We ran r²SCAN on Ni$_{2}$GaSnAl intermetallic (space group P2/m, #10) (m/n superlattice, m = 1, n = 1) and found that its mean distance from Ga to its 11 nearest neighbours is 2.724 Å and its mean distance from Sn to its 11 nearest neighbours is 2.773 Å.